Calculated properties

compound; symmetry; case; method; result
Ag5Re3O12; P-4; no spin; r²SCAN; "D_calc 6.03 g cm⁻³; atomisation energy per atom 4.74 eV atom⁻¹"
titanium monohydride; Fm-3m; -; r²SCAN; formation energy per atom -0.4 eV atom⁻¹